Calculated properties

Sc4AsS4 (space group I4/m) by DFT (PBEsol) → DOS near EF (about ±0.2 eV) 0.262 states/eV per atom
W2TiMoS8 (space group P3m1), +0.8% biaxial strain in the (0001) plane by rev-vdW-DF2 → cell volume per atom 18.5 Å^3/atom
orthorhombic Sc₂SSe₂ (space group Immm, #71) by RPA@r²SCAN → formation enthalpy -2.00 eV/atom
orthorhombic CsY₂H₇ (space group Cmmm, #65) by TPSSh → calculated bandgap 3.36 eV
Ba2TiSnO6 (space group Pmm2) by DFT (PBEsol) → cell volume per atom 13.4 Å^3/atom
trigonal Ga₂Al₄P₅As (space group P3m1, #156), under biaxial strain of -4.5% in the (0001) plane by r²SCAN+D3(BJ) → cell volume per atom 19.3 Å^3/atom
tetragonal KAlSe₂ (space group I4̄2d, #122), P = 2 GPa by r2SCAN meta-GGA → cell volume per atom 26.7 Å^3/atom
B2 MnPd (space group Pm-3m), -2.4% biaxial strain in the (001) plane by DFT (PBEsol) (remark: not the ground state) → DOS near EF (about ±0.2 eV) 0.524 states/eV per atom, mean carrier speed at the Fermi energy 4.878 10⁵ m/s, spin polarization around the Fermi energy -52.87 %, largest local magnetic moment (spin contribution) 3.890 μ_B, MCA energy (positive for easy-axis anisotropy) -0.065 meV/atom, magnetocrystalline anisotropy constant K (K > 0 for an easy axis) -0.712 MJ/m³ [experimental value: unstrained MnPd (P4/mmm): ordered moment 4.4 μB (for Mn, neutron diffraction)]